Calculated properties

| compound | space group | case | theory | result |
|---|---|---|---|---|
| CuInS2, doped with 10^18.6 cm⁻³ Cd, grown at 550 °C with anion share 1 and copper share 1 | - | - | VASP (PBEsol) | decimal logarithm of the hole number density per cubic centimetre 20.28; log10 of the compensating charge density in cm⁻³ 16.5; supersaturation Δμ -0.232 eV |
| GaP containing 1×10¹⁵ magnesium atoms per cm³ and subjected to +0.5% strain | - | - | VASP (r2SCAN) | dopant binding energy EB 45.5 meV; ⟨r²⟩^(1/2) 2.47 nm; carrier freezeout temperature (Tfo) 82.0 K |
| trigonal TlMnSbO6 | P312 | neutral O-site vacancy | r2SCAN+U | change in net magnetic moment per vacancy 0.00 μB |
| Pd8SbP | P-4 | - | r2SCAN | crystallographic density Dx 10.55 g cm⁻³; energy relative to the most stable decomposition products 55 meV per atom; E_coh 4.21 eV per atom; DOS(EF) 0.52 per eV per atom |